compound; theory; electron barrier [eV]; hole barrier [eV]
PtGe on Ge(001); r²SCAN with HSE06 band edges; 0.774; -0.122